When migration of the O interstitial in titanium monosilicide (space group Pnma, #62) (∥ [010] (fastest axis), P_O$_2$ = 1 bar, hypothetical dilute solid solution with no compound formed) is calculated with r2SCAN+rVV10 + harmonic transition-state theory on rescaled r2SCAN geometries and vibrations (remark: not checked against measurements; beyond the dilute limit, so only a formal value), the log10 permeability in atoms/(m·s) at 100 °C is 26.9, the log10 permeability in atoms/(m·s) at 400 °C is 22.7 and the log10 permeability in atoms/(m·s) at 800 °C is 20.8.
When H migration by the interstitial mechanism in Pd (space group Fm-3m) (no tunneling, under 1 bar of H2, as if the solution stayed dilute and no compound formed) is calculated with r2SCAN + harmonic transition-state theory (remark: this method missed its lab check on activation energies; run without spin, though r2SCAN would give the crystal moments; beyond the dilute limit, so only a formal value), the log10 permeability in atoms/(m·s) at 100 °C is 19.0, the log10 permeability in atoms/(m·s) at 400 °C is 19.2 and the log10 permeability in atoms/(m·s) at 800 °C is 19.3.
When migration of the O interstitial in tantalum heminitride (space group P-31m, #162) (fastest diffusion direction, in the (001) plane, p(H$_2$O) = p(H$_2$) = 1 bar, assuming a dilute solution and no compound formation) is calculated with r2SCAN + harmonic transition-state theory (remark: not checked against measurements), the log10 permeability in atoms/(m·s) at 100 °C is -4.1, the log10 permeability in atoms/(m·s) at 400 °C is 6.5 and the log10 permeability in atoms/(m·s) at 800 °C is 11.6.
We ran r2SCAN + harmonic transition-state theory on migration of the Cl interstitial in metallic rhodium (space group Fm-3m, #225) (p(Cl$_2$) = 1 bar, dilute-solution approximation, compound formation neglected) (remark: not checked against measurements; the small cell strains the interstitial, raising its energy; the small cell strains the saddle, raising its energy) and found that its log10 permeability in atoms/(m·s) at 100 °C is -72.0, its log10 permeability in atoms/(m·s) at 400 °C is -32.1 and its log10 permeability in atoms/(m·s) at 800 °C is -13.6.
When migration of the O interstitial in wolfram (space group Im-3m, #229) (p(H$_2$O) = p(H$_2$) = 1 bar, assuming a dilute solution and no compound formation) is calculated with r2SCAN+rVV10 + harmonic transition-state theory on rescaled r2SCAN geometries and vibrations (remark: the same calculation in r2SCAN missed its lab check on diffusivities), the log10 permeability in atoms/(m·s) at 100 °C is -23.8, the log10 permeability in atoms/(m·s) at 400 °C is -4.2 and the log10 permeability in atoms/(m·s) at 800 °C is 5.1.
We ran PBEsol + harmonic transition-state theory on rescaled r2SCAN geometries and vibrations on migration of the O interstitial in nickel monoaluminide (space group Pm-3m, #221) (p(H$_2$O) = p(H$_2$) = 1 bar, assuming a dilute solution and no compound formation) (remark: not checked against measurements; rough, as the barrier is comparable to kT) and found that its log10 permeability in atoms/(m·s) at 100 °C is -6.0, its log10 permeability in atoms/(m·s) at 400 °C is 5.7 and its log10 permeability in atoms/(m·s) at 800 °C is 11.3.
We ran PBEsol + harmonic transition-state theory on rescaled r2SCAN geometries and vibrations on migration of the N interstitial in rhodium aluminide (space group Pm-3m, #221) (p(NH$_3$) = p(H$_2$) = 1 bar, assuming a dilute solution and no compound formation) (remark: not checked against measurements) and found that its log10 permeability in atoms/(m·s) at 100 °C is -26.5, its log10 permeability in atoms/(m·s) at 400 °C is -4.1 and its log10 permeability in atoms/(m·s) at 800 °C is 6.5.
When migration of the N interstitial in dipalladium silicide (space group P-62m, #189) (NH$_3$/H$_2$ atmosphere with 1 bar of each gas, along the fastest direction [001], extrapolated from the dilute regime assuming no compound forms) is calculated with PBEsol + harmonic transition-state theory on rescaled r2SCAN geometries and vibrations (remark: not checked against measurements; one saddle of the network is mostly a move of host atoms, with an assumed prefactor), the log10 permeability in atoms/(m·s) at 100 °C is -30.4, the log10 permeability in atoms/(m·s) at 400 °C is -6.5 and the log10 permeability in atoms/(m·s) at 800 °C is 4.8.
When Ar migration by the interstitial mechanism in Mo (space group Im-3m) (under 1 bar of Ar, as if the solution stayed dilute and no compound formed) is calculated with PBEsol + harmonic transition-state theory on rescaled r2SCAN geometries and vibrations (remark: not checked against measurements), the log10 permeability in atoms/(m·s) at 100 °C is -152.4, the log10 permeability in atoms/(m·s) at 400 °C is -77.8 and the log10 permeability in atoms/(m·s) at 800 °C is -43.1.
We ran RPBE + harmonic transition-state theory on rescaled r2SCAN geometries and vibrations on migration of the B interstitial in iridium (space group Fm-3m, #225) (p(B$_2$H$_6$) = p(H$_2$) = 1 bar, assuming a dilute solution and no compound formation) (remark: the same calculation in r2SCAN missed its lab check on diffusivities; beyond the dilute limit, so only a formal value) and found that its log10 permeability in atoms/(m·s) at 400 °C is 5.6 and its log10 permeability in atoms/(m·s) at 800 °C is 14.0.
We ran PBEsol + harmonic transition-state theory on rescaled r2SCAN geometries and vibrations on migration of the F interstitial in cobalt monoaluminide (space group Pm-3m, #221) (p(HF) = p(H$_2$) = 1 bar, assuming a dilute solution and no compound formation) (remark: not checked against measurements; run without spin, though r2SCAN would give the crystal moments) and found that its log10 permeability in atoms/(m·s) at 100 °C is -39.9, its log10 permeability in atoms/(m·s) at 400 °C is -14.1 and its log10 permeability in atoms/(m·s) at 800 °C is -2.0.
We ran r2SCAN+rVV10 + harmonic transition-state theory on rescaled r2SCAN geometries and vibrations on P migration by the interstitial mechanism in Ru (space group P63/mmc) (in the fastest direction, along [001], under 1 bar of P2, as if the solution stayed dilute and no compound formed) (remark: not checked against measurements; the small cell strains the interstitial, raising its energy; the small cell strains the saddle, raising its energy) and found that its log10 permeability in atoms/(m·s) at 100 °C is -27.6, its log10 permeability in atoms/(m·s) at 400 °C is -7.6 and its log10 permeability in atoms/(m·s) at 800 °C is 1.8.
We ran PBEsol + harmonic transition-state theory on rescaled r2SCAN geometries and vibrations on migration of the F interstitial in AlSc (space group Pm-3m, #221) (p(F$_2$) = 1 bar, dilute-solution approximation, compound formation neglected) (remark: not checked against measurements; beyond the dilute limit, so only a formal value) and found that its log10 permeability in atoms/(m·s) at 100 °C is 43.2, its log10 permeability in atoms/(m·s) at 400 °C is 32.2 and its log10 permeability in atoms/(m·s) at 800 °C is 27.1.
When migration of the Cl interstitial in AlIr (space group Pm-3m, #221) (p(Cl$_2$) = 1 bar, dilute-solution approximation, compound formation neglected) is calculated with PBEsol + harmonic transition-state theory on rescaled r2SCAN geometries and vibrations (remark: not checked against measurements; the real crystal is probably full of vacancies, unlike this ideal one; the small cell strains the interstitial, raising its energy; the small cell strains the saddle, raising its energy), the log10 permeability in atoms/(m·s) at 100 °C is -96.2, the log10 permeability in atoms/(m·s) at 400 °C is -45.4 and the log10 permeability in atoms/(m·s) at 800 °C is -21.9.
We ran r2SCAN+rVV10 + harmonic transition-state theory on rescaled r2SCAN geometries and vibrations on migration of the N interstitial in trinickel silicide (space group Pm-3m, #221) (p(NH$_3$) = p(H$_2$) = 1 bar, assuming a dilute solution and no compound formation) (remark: not checked against measurements; reaching this path from the most stable site may cost more) and found that its log10 permeability in atoms/(m·s) at 100 °C is -27.3, its log10 permeability in atoms/(m·s) at 400 °C is -4.5 and its log10 permeability in atoms/(m·s) at 800 °C is 6.2.
When migration of the He interstitial in scandium trialuminide (space group Pm-3m, #221) (He partial pressure 1 bar, ideal dilute solution model, compounds not considered) is calculated with r2SCAN + harmonic transition-state theory (remark: not checked against measurements), the log10 permeability in atoms/(m·s) at 100 °C is -38.9, the log10 permeability in atoms/(m·s) at 400 °C is -14.2 and the log10 permeability in atoms/(m·s) at 800 °C is -2.7.
We ran RPBE + harmonic transition-state theory on rescaled r2SCAN geometries and vibrations on N migration by the interstitial mechanism in TiAl (space group P4/mmm) (in the fastest direction, within the (001) plane, under 1 bar of N2, as if the solution stayed dilute and no compound formed) (remark: not checked against measurements; run without spin, though r2SCAN would give the crystal moments; reaching this path from the most stable site may cost more; beyond the dilute limit, so only a formal value) and found that its log10 permeability in atoms/(m·s) at 100 °C is 13.7, its log10 permeability in atoms/(m·s) at 400 °C is 15.5 and its log10 permeability in atoms/(m·s) at 800 °C is 16.5.
We ran RPBE + harmonic transition-state theory on rescaled r2SCAN geometries and vibrations on migration of the N interstitial in Al$_3$Ru$_2$ (space group I4/mmm, #139) (fastest diffusion direction, in the (001) plane, p(NH$_3$) = p(H$_2$) = 1 bar, assuming a dilute solution and no compound formation) (remark: not checked against measurements; reaching this path from the most stable site may cost more) and found that its log10 permeability in atoms/(m·s) at 100 °C is -10.1, its log10 permeability in atoms/(m·s) at 400 °C is 4.8 and its log10 permeability in atoms/(m·s) at 800 °C is 12.0.
We ran r2SCAN+rVV10 + harmonic transition-state theory on rescaled r2SCAN geometries and vibrations on migration of the Cl interstitial in trinickel aluminide (space group Pm-3m, #221) (p(HCl) = p(H$_2$) = 1 bar, assuming a dilute solution and no compound formation) (remark: not checked against measurements; run without spin, though r2SCAN would give the crystal moments; the small cell strains the interstitial, raising its energy; the small cell strains the saddle, raising its energy) and found that its log10 permeability in atoms/(m·s) at 100 °C is -66.3, its log10 permeability in atoms/(m·s) at 400 °C is -29.1 and its log10 permeability in atoms/(m·s) at 800 °C is -11.8.
When migration of the O interstitial in cobalt metal (space group Fm-3m, #225) (ferromagnetic, H$_2$O and H$_2$ partial pressures of 1 bar each, assuming a dilute solution and no compound formation) is calculated with r2SCAN + harmonic transition-state theory on rescaled RPBE geometries and vibrations (remark: the same calculation in RPBE missed its lab check on diffusivities; this functional tends to overestimate metals' moments), the log10 permeability in atoms/(m·s) at 100 °C is -23.8, the log10 permeability in atoms/(m·s) at 400 °C is -4.0 and the log10 permeability in atoms/(m·s) at 800 °C is 5.3.
We ran RPBE + harmonic transition-state theory on rescaled r2SCAN geometries and vibrations on migration of the C interstitial in titanium trialuminide (space group I4/mmm, #139) (along the fastest axis, almost isotropic, CH$_4$ and H$_2$ partial pressures of 1 bar each, dilute-solution approximation, compound formation neglected) (remark: not checked against measurements) and found that its log10 permeability in atoms/(m·s) at 100 °C is -19.1 and its log10 permeability in atoms/(m·s) at 400 °C is 2.1.
We ran r2SCAN+rVV10 + harmonic transition-state theory on rescaled r2SCAN geometries and vibrations on migration of the F interstitial in cobalt monosilicide (space group P2$_1$3, #198) (p(F$_2$) = 1 bar, dilute-solution approximation, compound formation neglected) (remark: not checked against measurements) and found that its log10 permeability in atoms/(m·s) at 100 °C is -28.8, its log10 permeability in atoms/(m·s) at 400 °C is -7.7 and its log10 permeability in atoms/(m·s) at 800 °C is 2.1.
We ran PBEsol + harmonic transition-state theory on rescaled r2SCAN geometries and vibrations on migration of the F interstitial in tantalum disilicide (space group P6$_2$22, #180) (along the fastest axis, almost isotropic, HF and H$_2$ partial pressures of 1 bar each, dilute-solution approximation, compound formation neglected) (remark: not checked against measurements) and found that its log10 permeability in atoms/(m·s) at 100 °C is -40.4, its log10 permeability in atoms/(m·s) at 400 °C is -14.6 and its log10 permeability in atoms/(m·s) at 800 °C is -2.5.
We ran r2SCAN + harmonic transition-state theory on migration of the O interstitial in titanium mononitride (space group Fm-3m, #225) (p(O$_2$) = 1 bar, dilute-solution approximation, compound formation neglected) (remark: not checked against measurements) and found that its log10 permeability in atoms/(m·s) at 100 °C is -26.7, its log10 permeability in atoms/(m·s) at 400 °C is -6.8 and its log10 permeability in atoms/(m·s) at 800 °C is 2.5.
We ran RPBE + harmonic transition-state theory on rescaled r2SCAN geometries and vibrations on migration of the N interstitial in platinum dialuminide (space group Fm-3m, #225) (p(N$_2$) = 1 bar, dilute-solution approximation, compound formation neglected) (remark: not checked against measurements; a lower, broken-up form of the interstitial isn't counted) and found that its log10 permeability in atoms/(m·s) at 100 °C is -8.3, its log10 permeability in atoms/(m·s) at 400 °C is 3.6 and its log10 permeability in atoms/(m·s) at 800 °C is 9.2.
We ran RPBE + harmonic transition-state theory on rescaled r2SCAN geometries and vibrations on migration of the N interstitial in platinum (space group Fm-3m, #225) (p(NH$_3$) = p(H$_2$) = 1 bar, assuming a dilute solution and no compound formation) (remark: the same calculation in r2SCAN missed its lab check on diffusivities; run without spin, though r2SCAN would give the crystal moments) and found that its log10 permeability in atoms/(m·s) at 100 °C is -35.4, its log10 permeability in atoms/(m·s) at 400 °C is -9.0 and its log10 permeability in atoms/(m·s) at 800 °C is 3.5.
When migration of the N interstitial in aluminium (space group Fm-3m, #225) (p(N$_2$) = 1 bar, dilute-solution approximation, compound formation neglected) is calculated with PBEsol + harmonic transition-state theory on rescaled r2SCAN geometries and vibrations (remark: the same calculation in r2SCAN missed its lab check on diffusivities; beyond the dilute limit, so only a formal value), the log10 permeability in atoms/(m·s) at 100 °C is 17.9, the log10 permeability in atoms/(m·s) at 400 °C is 18.2 and the log10 permeability in atoms/(m·s) at 800 °C is 18.5.
When B migration by the interstitial mechanism in RhSi (space group Pnma) (in the fastest direction, along [100], under 1 bar each of B2H6 and H2, as if the solution stayed dilute and no compound formed) is calculated with PBEsol + harmonic transition-state theory on rescaled r2SCAN geometries and vibrations (remark: not checked against measurements; beyond the dilute limit, so only a formal value), the log10 permeability in atoms/(m·s) at 800 °C is 16.9.
We ran PBEsol + harmonic transition-state theory on rescaled r2SCAN geometries and vibrations on migration of the F interstitial in niobium trialuminide (space group I4/mmm, #139) (fastest diffusion direction, in the (001) plane, p(HF) = p(H$_2$) = 1 bar, assuming a dilute solution and no compound formation) (remark: not checked against measurements; a lower path may have been missed; the barrier differs much at the rougher settings that chose the path) and found that its log10 permeability in atoms/(m·s) at 100 °C is -17.1, its log10 permeability in atoms/(m·s) at 400 °C is -1.5 and its log10 permeability in atoms/(m·s) at 800 °C is 5.8.
We ran PBEsol + harmonic transition-state theory on rescaled r2SCAN geometries and vibrations on migration of the C interstitial in dinickel silicide (space group Pnma, #62) (CH$_4$/H$_2$ atmosphere with 1 bar of each gas, along the fastest direction [010], extrapolated from the dilute regime assuming no compound forms) (remark: not checked against measurements) and found that its log10 permeability in atoms/(m·s) at 100 °C is -34.2, its log10 permeability in atoms/(m·s) at 400 °C is -6.8 and its log10 permeability in atoms/(m·s) at 800 °C is 6.2.
We ran RPBE + harmonic transition-state theory on rescaled r2SCAN geometries and vibrations on Cl migration by the interstitial mechanism in NiSi (space group Pnma) (at rest Cl takes a site of Si and pushes that atom out, in the fastest direction, along [010], under 1 bar each of HCl and H2, as if the solution stayed dilute and no compound formed) (remark: not checked against measurements; the small cell strains the interstitial, raising its energy; the small cell strains the saddle, raising its energy; one saddle of the network is mostly a move of host atoms, with an assumed prefactor; an unconverged hop may be higher; a lower path may have been missed; reaching this path from the most stable site may cost more) and found that its log10 permeability in atoms/(m·s) at 100 °C is -76.7, its log10 permeability in atoms/(m·s) at 400 °C is -34.8 and its log10 permeability in atoms/(m·s) at 800 °C is -15.3.
We ran r2SCAN + harmonic transition-state theory on migration of the Cl interstitial in ruthenium monosilicide (space group Pm-3m, #221) (p(Cl$_2$) = 1 bar, dilute-solution approximation, compound formation neglected) (remark: not checked against measurements; the small cell strains the interstitial, raising its energy; the small cell strains the saddle, raising its energy) and found that its log10 permeability in atoms/(m·s) at 100 °C is -113.2, its log10 permeability in atoms/(m·s) at 400 °C is -54.9 and its log10 permeability in atoms/(m·s) at 800 °C is -27.8.